DFT results

Crystal & Symmetry & System & Theory & Vacuum work function [eV] \\
\hline
orthorhombic CoFe$_3$ (010) & Cmmm & slab thickness = 4.0 Å & PBEsol & 3.9 \\